First-principles data

r2SCAN meta-GGA predicts that the (111) surface of half-Heusler TaIrSn (remark: may be polar) has a specific surface energy of 2.1 J m-2.
r2SCAN meta-GGA gives the (100) surface of V₂CuGa₄ in P4/mbm, tetragonal a specific surface energy of 1.6 J m-2.
r2SCAN meta-GGA predicts that the (010) surface of MgSn3O7 in P-1 has a specific surface energy of 1.2 J m-2.
r2SCAN meta-GGA predicts that the (121) surface of Sr₂AgO₃ in Immm, orthorhombic has a specific surface energy of 0.8 J m-2.
r2SCAN+rVV10 gives the (100) surface of CdSiP₂ in Pca2₁, orthorhombic a specific surface energy of 1.0 J m-2.
r2SCAN+U gives the (110) surface of Sr₃MnTi₄O₁₂ in P4₂/nmc, tetragonal a specific surface energy of 1.1 J m-2.
r2SCAN+rVV10 gives the (221) surface of Li₃IrPd₄Cd₄In₄ in P-43m, cubic a specific surface energy of 1.3 J m-2.
r2SCAN meta-GGA gives the (110) surface of Mo₃B₂ in P4/mbm, tetragonal a specific surface energy of 3.2 J m-2.
r2SCAN meta-GGA gives the (0001) surface of Ca₃Hf₅Zr₂N₁₀ in R-3m, rhombohedral a specific surface energy of 1.7 J m-2.
r2SCAN meta-GGA predicts that the (101) surface of FeNiSi₄ in P4/mmm, tetragonal (non-spin-polarized) has a specific surface energy of 1.5 J m-2.
r2SCAN meta-GGA gives the (0001) surface of Ti2Ag2C in R-3m a specific surface energy of 0.8 J m-2.
r2SCAN+rVV10 gives the (102) surface of MgAl₂Te₄ in I-4, tetragonal a specific surface energy of 0.6 J m-2.